DFT results

Task: estimate the LC-ωPBE-D3(BJ)/SMD//B3LYP-D4 result for the aqueous cleavage of the Si-C bond of Si(OH)<sub>3</sub>-CH<sub>2</sub>F (a cluster model of a low-k film, as made or after a plasma) by HF<sub>2</sub>⁻ (3 further explicit waters, etchant at 1 mol/L, associative path) (remark: this method missed its lab check; B3LYP-D4 and ωB97M-V disagree, so the saddle may be misplaced).
Answer: Gibbs energy barrier at 25 °C (largest rise from the reactants or any minimum reached first) 142.8 kJ/mol and log10 of the Eyring rate per bond in s⁻¹ (25 °C, 1 mol/L of etchant) -12.2

Task: estimate the harmonic transition-state theory on optB88-vdW//rev-vdW-DF2 result for the dissociation of adsorbed HCHO into adsorbed CH<sub>2</sub> and O on Rh(111) with 1.9 preadsorbed Cp ligands per nm² (1.57 nm² cell) (remark: the same calculation in rev-vdW-DF2 missed its lab check on clean surfaces' barriers; any barrier to entering the layer is left out).
Answer: log10 of the reaction probability per collision from the gas (300 °C, if the layer doesn't block it) -3.6